Simulation summary

tetragonal ScIn₃S₆ (I4₁/amd, no. 141) was studied in HSE06, where its energy of formation equals -1.0 eV/atom.

Within r²SCAN+rVV10, rhombohedral HoBiS₃ (R3c, no. 161) is found to have an energy of the cheapest swap of two unlike atoms of 0.11 eV.